Computed values

Task: estimate the rev-vdW-DF2//r2SCAN+rVV10 result for the etch step (*O)SiF3 + HF(g) + NH3(g) → *OH + NH3(g) + SiF4(g) (HF breaking the last Si-O back bond, with NH3 as the proton's relay; once the site has reacted with 2 HF) on amorphous SiO₂ with a surface F coverage of 4.1 nm⁻² (Si center with bond distances of 1.56, 1.57 and 1.57 Å to F and 1.60 Å to O before reaction, 1.60 Å bond cleaved, 1.45 nm² simulation cell) (remark: r2SCAN+rVV10 missed its lab check on barriers; a barrierless path may exist; a higher saddle may lie on the way; one patch of a glass that a learned potential made; one site of one small amorphous model; the saddle covers only a later part of the step; the saddle covers only part of the step; the surface is metastable, as it has a lower form).
Answer: transition-state energy relative to the adsorbed products 0.07 eV

Q: What does rev-vdW-DF2//r2SCAN+rVV10 give for the etch step (*Ge)2(*SiCl)GeCl → (*Ge)2GeCl2 + *Si (Cl moving from its neighbour; once the site has reacted with 1 Cl2) on adsorbate-free Si₀.₅Ge₀.₅(100)-p(2×2) (buckled dimers) (1.22 nm² surface cell) (remark: r2SCAN+rVV10 missed its lab check on barriers; one random arrangement of the alloy; other bonds change too; the product isn't quite the equation's)?
A: The reverse activation energy is 1.48 eV.

Task: estimate the rev-vdW-DF2//r2SCAN+rVV10 result for the etch step *GaF3 + *O + HF(g) + H2O(g) → *GaF3-F + *O-H + H2O(g) (HF splitting its H-F bond over GaF3 and O, with H2O as the proton's relay) on fluorinated β-Ga2O3(010), with 2.9 terminal F and 8.7 bridging F per nm² (1.37 nm² cell) (remark: not checked against measurements; a barrierless path may exist; a higher saddle may lie on the way; the product is barely a minimum; the saddle covers only a later part of the step; the saddle covers only part of the step; the surface is metastable, as it has a lower form).
Answer: transition-state energy relative to the adsorbed products 0.01 eV

Q: What does RPBE//r2SCAN+rVV10 give for the etch step *ReBr3 + *Br → ReBr4(g) (the Re is an adatom, and takes Br from the terrace) on Re(0001) with its terrace covered by 3.8 Br per nm² (1.05 nm² surface cell) (remark: not checked against measurements; a structure isn't fully relaxed; other bonds change too; the saddle covers only part of the step)?
A: The reverse barrier from an intermediate is 0.77 eV.

Q: What does HISS give for an O vacancy near the a-Al₂O₃/ZnO(11-20) interface (2.3 Å into the ZnO from interface 1, total charge +2, reaction: H in the O vacancy + H on a nearby anion → the vacancy + H2) (remark: one path at one site in one model; the end was held apart, and is no minimum; the H2 is bound to the site; a doubtful saddle; no saddle lies above both ends; not checked against measurements)?
A: The reverse activation energy is 0.00 eV.

Q: What does ωB97M-V//r2SCAN+rVV10 give for the reaction GaCl3(g) → GaCl2* + Cl* (dissociative adsorption; GaCl2 goes to the Sb atom and Cl to the Al atom) at two bonded surface atoms (bare Al and bare Sb) on unpassivated clean AlSb(110) surface (1.61 nm² surface cell) (remark: r2SCAN+rVV10 missed its lab check on barriers; other bonds change too; the saddle may be that of another motion)?
A: The reverse activation energy is 0.13 eV.

Task: estimate the HSE06-D3(BJ)//r2SCAN+rVV10 result for the ligand transfer O* + TiF4 → O-TiF3* + F*, which hands F to a top Zn atom (originally bonded to 3 O) on bare wurtzite ZnO(10-10) (1.34 nm² cell) (remark: not checked against measurements; a higher saddle may lie on the way; includes a rearrangement of the surface; the ligand ends on another atom; the saddle may be that of another motion).
Answer: reverse activation energy 0.89 eV

Task: estimate the RPBE//r2SCAN+rVV10 result for the etch step (*Ge)GeF3 + HF(g) + H2O(g) → *GeH + GeF4(g) + H2O(g) (HF breaking the last Ge-Ge back bond, with H2O as the proton's relay; once the site has reacted with 2 HF) on H/Ge(111) at a coverage of one H on every top-layer Ge atom (1.25 nm² surface cell) (remark: r2SCAN+rVV10 missed its lab check on barriers; a barrierless path may exist; a lower path may exist; may include the relief of strain in an etched pit; other bonds change too).
Answer: transition-state energy relative to the adsorbed products 1.14 eV

Task: estimate the RPBE//r2SCAN+rVV10 result for the reaction CoCp2 → Co(C5H5)* + C5H5* (dissociative adsorption) on bare Ir(111) (1.02 nm² cell) (remark: r2SCAN+rVV10 missed its lab check on barriers; a higher saddle may lie on the way; the saddle covers only a later part of the step; the saddle covers only part of the step; the saddle may be that of another motion).
Answer: reverse activation energy 2.42 eV

Q: What does rev-vdW-DF2//r2SCAN+rVV10 give for the etch step *AlCl2 + Cl2(g) → *AlCl2-Cl + Cl (on 1 Al and 1 N), where Cl is shared with Al (Cl2 splitting its Cl-Cl bond; once the site has reacted with 2 Cl2) on bare (10-10) facet of AlN (0.93 nm² surface cell) (remark: not checked against measurements; a barrierless path may exist; a higher saddle may lie on the way; a lower path may exist; other bonds change too; the product is barely a minimum; the product isn't quite the equation's; the saddle covers only a later part of the step; the saddle covers only part of the step)?
A: The reverse activation energy is 0.00 eV.

Q: What does RPBE//r2SCAN+rVV10 give for the etch step *InCl2 + Cl2(g) → *InCl2-Cl + Cl (on 1 P), where Cl is shared with In (Cl2 splitting its Cl-Cl bond; once the site has reacted with 2 Cl2) on bare (110) facet of InP (1.47 nm² surface cell) (remark: not checked against measurements; a barrierless path may exist; a higher saddle may lie on the way; a lower path may exist; the reference surface relaxed to a lower form; the saddle covers only a later part of the step; the saddle covers only part of the step)?
A: The reverse activation energy is 0.21 eV.

Q: What does ωB97M-V//r2SCAN+rVV10 give for the ligand transfer O* + BBr3 → O-BBr2* + Br*, which hands Br to a top Zr atom (originally bonded to 6 O) on bare m-ZrO₂(-111) surface (1.33 nm² surface cell) (remark: not checked against measurements; a higher saddle may lie on the way; the ligand ends on another atom; the saddle covers only a later part of the step; the saddle covers only part of the step)?
A: The reverse activation energy is 0.29 eV.